Simulation summary

formula	case	functional	remark	result
Ni solute at the Cu Σ5(310)[001] STGB (fcc)	substitutional at Cu site, 2.47 solute atoms/nm²	r²SCAN + Landauer transport	this method missed its lab check on pure metals' clean boundaries; the solute hardly binds there; the solute's site lies off the boundary plane	excess specific resistance relative to the clean boundary 0.040 fΩ m²; areal resistance 0.193 fΩ m²; average reflection probability R 18.1 %; specific Landauer conductance (per unit area) 0.9368 ×10¹⁵ S/m²
Zn at the Σ3 (111)[1-10] symmetric tilt grain boundary in bcc Mo	substituting for Mo, 2.91 solute atoms per nm²	r²SCAN + Landauer transport	this method missed its lab check on pure metals' clean boundaries; may not be converged	excess specific resistance relative to the clean boundary 0.074 fΩ m²; areal resistance 0.860 fΩ m²; average reflection probability R 51.0 %; specific Landauer conductance (per unit area) 0.5929 ×10¹⁵ S/m²
zinc incorporated on the aluminum sublattice at the Σ5 (310) symmetric tilt grain boundary about [001] in CsCl-type RuAl	with 3.55 solute atoms per square nanometre	r²SCAN + Landauer transport	this method missed its lab check on pure metals' clean boundaries; may not be converged	excess specific resistance relative to the clean boundary 0.16 fΩ m²; areal resistance 2.55 fΩ m²; average reflection probability R 76.9 %; specific Landauer conductance (per unit area) 0.3017 ×10¹⁵ S/m²
C_i at the fcc Rh asymmetric Σ75 (3 -4 0)/(2 -11 10) GB (52.2° misorientation)	stability rank 128 (of 141 sites, from the most stable down) by ML interatomic potential, 0.92 solute atoms per nm² of area	LAK + Landauer transport	the same calculation in r2SCAN missed its lab check on pure metals' clean boundaries	excess specific resistance relative to the clean boundary 0.053 fΩ m²; areal resistance 0.456 fΩ m²; ⟨R⟩ for electrons impinging from the (3 -4 0) grain 51.8 %; ⟨R⟩ for electrons impinging from the (2 -11 10) grain 51.4 %; specific Landauer conductance (per unit area) 1.133 ×10¹⁵ S/m²